Simulation summary

| compound | space group | case | method | remark | result |
|---|---|---|---|---|---|
| CaFeF5 (calcium iron fluoride) | P21/c | 300 K | r²SCAN+U | - | median heat-carrier MFP 10 nm; median v_g of heat-carrying phonons 2.4 km/s; median τ of heat-carrying phonons 3.0 ps |
| EuBr2 (europium bromide) | P4/n | - | r²SCAN+rVV10 | without LO-TO splitting | ω_max(Γ) 162 cm-1 |
| GaMoF6 (gallium molybdenum fluoride) | R-3 | 300 K | r²SCAN+U | - | lattice thermal conductivity κ_L 10 W m-1 K-1; lattice thermal conductivity κ_pure of isotopically pure material 10 W m-1 K-1; κ_L at 100 nm grain size 7.2 W m-1 K-1; phonon thermal diffusivity 3.9 mm²/s; constant-volume heat capacity 2.67 MJ/(m³ K); C_v-weighted anharmonic phonon linewidth as % of frequency 2.1 |
| YZrF7 (yttrium zirconium fluoride) | P21 | - | r2SCAN | - | refractive index for light polarized at θ = 77° from z and φ = 0° from x 1.485; refractive index n_b (E ∥ b) 1.492; index of refraction for c-polarized light 1.497 |
| GeO2 | I-4m2 | - | r2SCAN | - | frequency of the strongest IR mode 845 cm-1; intensity of the strongest IR band 834 km/mol; sum of IR intensities 1740 km/mol; max. polar LO freq. 968 cm-1 |
| BaAg2SnSe4 (barium silver tin selenide) | I222 | - | HSE06 with spin–orbit coupling | - | intrinsic σ/τ along the a axis at 600 K 0.00062 ×10¹⁸ per Ω m s; intrinsic σ/τ along the a axis at 900 K 0.019 ×10¹⁸ per Ω m s; undoped electrical conductivity over relaxation time along the b axis at 600 K 0.00051 ×10¹⁸ per Ω m s; undoped electrical conductivity over relaxation time along the b axis at 900 K 0.016 ×10¹⁸ per Ω m s; intrinsic c-axis conductivity normalised by the relaxation time τ at 600 K 0.00027 ×10¹⁸ per Ω m s; intrinsic c-axis conductivity normalised by the relaxation time τ at 900 K 0.0087 ×10¹⁸ per Ω m s |
| BiTaF8 (bismuth tantalum fluoride) | P21/m | positive charge carriers (holes) | r²SCAN with spin–orbit coupling | The holes are so heavy that they may hop rather than move in bands, which the calculation assumes | S at carrier concentration 1e+18 cm⁻³ and T = 900 K 830 μV/K; S at carrier concentration 1e+19 cm⁻³ and T = 900 K 632 μV/K; S at carrier concentration 1e+20 cm⁻³ and T = 900 K 433 μV/K; S at carrier concentration 1e+21 cm⁻³ and T = 900 K 232 μV/K |
| MgTiNi2Sb2 | I-42d | electrons | HSE06 with spin–orbit coupling | - | peak thermoelectric power factor per relaxation time at 300 K 13 ×10¹⁰ W/(m K² s); peak thermoelectric power factor per relaxation time at 600 K 34 ×10¹⁰ W/(m K² s); peak thermoelectric power factor per relaxation time at 900 K 57 ×10¹⁰ W/(m K² s) |
| Zr3Pd4Bi2Sb2 (zirconium palladium bismuth antimonide) | I-42m | positive charge carriers (holes) | r²SCAN with spin–orbit coupling | The undoped crystal's own electrons and holes change the coefficient by 10 μV/K or more up to 10¹⁸ per cm³ at 600 K and up to 10¹⁹ at 900 K, and the second set's often at heavier doping and lower temperature too. Those values, of which some even have their sign reversed, hang on the gap, and on giving electrons and holes the same relaxation time. HSE06 gives these bands a gap of 0.58 eV | S at carrier concentration 1e+18 cm⁻³ and T = 300 K 534 μV/K; S at carrier concentration 1e+19 cm⁻³ and T = 300 K 336 μV/K; S at carrier concentration 1e+20 cm⁻³ and T = 300 K 142 μV/K; S at carrier concentration 1e+21 cm⁻³ and T = 300 K 48 μV/K |
| YScSe3 | Pnma | - | r2SCAN | - | root-mean-square displacement of yttrium atoms along a at 298 K 0.086 angstrom; rms displacement of Y along the b axis at 298 K 0.137 angstrom; u_rms of Y along c at 298 K 0.107 angstrom; root-mean-square displacement of scandium atoms along a at 298 K 0.088 angstrom; rms displacement of Sc along the b axis at 298 K 0.095 angstrom; u_rms of Sc along c at 298 K 0.099 angstrom |
| GaAl2VO6 (gallium aluminum vanadium oxide) | R3 | - | r²SCAN+U | - | single-axis rms displacement u_rms (Ga, 298 K) 0.057 angstrom; single-axis rms displacement u_rms (Al, 298 K) 0.058 angstrom; single-axis rms displacement u_rms (V, 298 K) 0.054 angstrom; single-axis rms displacement u_rms (O, 298 K) 0.063 angstrom |
| TiS3 | Cmcm | holes | r²SCAN with spin–orbit coupling | The undoped crystal's own electrons and holes change the coefficient by 10 μV/K or more up to 10¹⁹ per cm³ at 600 K and up to 10¹⁹ at 900 K, and the second set's often at heavier doping and lower temperature too. Those values hang on the gap, and on giving electrons and holes the same relaxation time. r2SCAN usually makes a gap too narrow. HSE06 gives these bands a gap of 1.00 eV | S at carrier concentration 1e+18 cm⁻³ and T = 600 K 175 μV/K; S at carrier concentration 1e+19 cm⁻³ and T = 600 K 357 μV/K; S at carrier concentration 1e+20 cm⁻³ and T = 600 K 193 μV/K; S at carrier concentration 1e+21 cm⁻³ and T = 600 K 90 μV/K |
| Ba2TaO3N | Cmcm | electrons | HSE06 with spin–orbit coupling | - | peak thermoelectric power factor per relaxation time at 300 K 8.9 ×10¹⁰ W/(m K² s); peak thermoelectric power factor per relaxation time at 600 K 17 ×10¹⁰ W/(m K² s); peak thermoelectric power factor per relaxation time at 900 K 25 ×10¹⁰ W/(m K² s) |
| CaS2O7 | P-1 | positive charge carriers (holes) | HSE06 with spin–orbit coupling | The holes are so heavy that they may hop rather than move in bands, which the calculation assumes | S at carrier concentration 1e+18 cm⁻³ and T = 300 K 747 μV/K; S at carrier concentration 1e+19 cm⁻³ and T = 300 K 548 μV/K; S at carrier concentration 1e+20 cm⁻³ and T = 300 K 350 μV/K; S at carrier concentration 1e+21 cm⁻³ and T = 300 K 148 μV/K |
| Ca2CrTaO6 | C2/m | - | r²SCAN+U | - | nearest-neighbour Cr–O distance 1.97 angstrom; nearest-neighbour Ta–O distance 1.98 angstrom; nearest-neighbour Ca–O distance 2.32 angstrom |
| CePt3Al2 | P6/mmm | Al 2p core level, reference: aluminium, in space group 225 | r2SCAN | - | core-electron binding energy (CEBE) measured from the Fermi level 72.54 eV; ΔBE -0.16 eV; initial-state contribution to the binding energy shift -0.44 eV; final-state contribution to the CLS 0.28 eV |
| Ag2CdSiTeS3 | Cm | electrons as charge carriers | HSE06 with spin–orbit coupling | - | peak thermoelectric power factor per relaxation time at 300 K 1.8 ×10¹⁰ W/(m K² s); peak thermoelectric power factor per relaxation time at 600 K 4.9 ×10¹⁰ W/(m K² s); peak thermoelectric power factor per relaxation time at 900 K 8.9 ×10¹⁰ W/(m K² s) |
| α-SrGe(PO4)2 | - | electrons as charge carriers | r²SCAN with spin–orbit coupling | - | peak τ-scaled power factor σS²/τ at 300 K under the constraint abs(S) ≥ 100 μV K⁻¹ 3.3 ×10¹⁰ W/(m K² s); peak τ-scaled power factor σS²/τ at 600 K under the constraint abs(S) ≥ 100 μV K⁻¹ 12 ×10¹⁰ W/(m K² s) |
| KP4N7 | Pnma | - | r2SCAN | - | single-axis rms displacement u_rms (K, 0 K) 0.062 angstrom; single-axis rms displacement u_rms (P, 0 K) 0.037 angstrom; single-axis rms displacement u_rms (N, 0 K) 0.053 angstrom |
| YAlGeO5 | Pbam | - | r2SCAN | - | single-axis rms displacement u_rms (Y, 298 K) 0.058 angstrom; single-axis rms displacement u_rms (Al, 298 K) 0.057 angstrom; single-axis rms displacement u_rms (Ge, 298 K) 0.052 angstrom; single-axis rms displacement u_rms (O, 298 K) 0.068 angstrom |
| FeVF6 (iron vanadium fluoride) | R-3 | 600 K | r²SCAN+U | - | median heat-carrier MFP 6.2 nm; median v_g of heat-carrying phonons 3.2 km/s; median τ of heat-carrying phonons 2.0 ps |
| MgFeCrO4 (magnesium iron chromium oxide) | Imma | 300 K | r²SCAN+U | - | lattice thermal conductivity along the a axis within a single 100 nm grain 13 W m-1 K-1; grain-interior phonon thermal conductivity parallel to b at 100 nm grain size 14 W m-1 K-1; lattice thermal conductivity along the c axis within a single 100 nm grain 12 W m-1 K-1 |
| NiTe (nickel telluride) | R-3m | - | r²SCAN+rVV10 | - | u_rms of Ni along c at 298 K 0.095 angstrom; √⟨u_⊥c²⟩ of Ni at 298 K 0.103 angstrom; u_rms of Te along c at 298 K 0.099 angstrom; √⟨u_⊥c²⟩ of Te at 298 K 0.101 angstrom |
| GePN3 | P21 | - | r2SCAN | signs depend on the cell's orientation | linear EO (Pockels) coefficient r41 0.32 pm/V; linear EO (Pockels) coefficient r52 0.11 pm/V |